DFT results

Calculations on tetragonal VMo4Ge3(101) surface (I4/mcm) (8.7 Å thick layer) with r²SCAN yield a DOS within ~0.2 eV of EF of 0.678 states/eV per atom. With HSE06, we obtain for tetragonal Ag2CuSbTe4(100) surface (I-42m) (6.2 Å thick layer) a DOS within ~0.2 eV of EF of 0.393 states/eV per atom. Calculations on rhombohedral SrCaPtAl(11-20) surface (R3m) (6.5 Å thick layer) with TM (remark: doubtful) yield a DOS within ~0.2 eV of EF of 0.874 states/eV per atom. With r2SCAN+SOC, we obtain for Ba2SrAu6 (P6/mmm) a DOS within ~0.2 eV of EF of 0.328 states/eV per atom. With MS0, we obtain for the (11-20) surface of SrAuAg2 (R3m) (7.0 Å film) a DOS within ~0.2 eV of EF of 0.357 states/eV per atom. Calculations on tetragonal MgMnSi(100) surface (P4/nmm) (9.5 Å thick layer) with HSE06 yield a DOS within ~0.2 eV of EF of 0.280 states/eV per atom and a DOS spin polarization near EF of 6.77 %. With HSE06, we obtain for orthorhombic TiRu3Al2(010) surface (Cmmm) (6.3 Å thick layer) a DOS within ~0.2 eV of EF of 0.360 states/eV per atom. Calculations on a (100) film of CaNiCN (about 9 Å thick (on the ordered crystal's own axes), with Pb for the outermost Ca) with HSE06 (remark: doubtful) yield a DOS within ~0.2 eV of EF of 0.208 states/eV per atom.